First-principles data

Au2AlGaSSe3 (P1)
functional: hybrid DFT (HSE06)
remark: doubtful: it includes the strain energy of another functional's geometry
energy of mixing from Au2Ga2SSe3 and Au2Al2SSe3 in the C2 structure: -1.663 meV/atom